Calculations on HfNbVN3 (space group P312) with HISS yield a total magnetic moment per atom of 0.17 μB per atom.
Calculations on CdZn2Se3 (space group Imm2) (2 GPa) with r²SCAN yield a longest center-to-vertex distance in the Se coordination polyhedron of 2.624 Å and a relative change in volume ΔV/V0 of -3.051 %.